First-principles data

| formula | space group | system | theory | remark | b(⁹¹Zr) (axial hf coupling, A∥ = a + 2b) [MHz] |
|---|---|---|---|---|---|
| monoclinic ZrO2 | P21/c | F on O's site, charge 0, spin 1/2, on the O site with 3 Zr at a mean 2.09 Å, about C1 symmetry, nucleus: Zr with 6 O at 2.09 to 2.29 Å and 1 F at 2.22 Å, with the most spin | HSE06 | hardly checked against measurements for such a metal; the orbital term is left out, and may be large; the isotropic part lacks core polarization | -10.9 |
| HfZrO4 | Pc | La on Hf's site, polar orthorhombic phase, Hf and Zr in alternate (001) planes, charge 0, spin 1/2, about C1 symmetry, nucleus: Zr with 7 O at 2.05 to 2.23 Å, 3.18 Å from the atom with the most spin | DD-PBE0 on HSE06 geometries | a lower, rearranged state exists; the defect's images may have set the spin's place; the isotropic part lacks core polarization | -0.34 |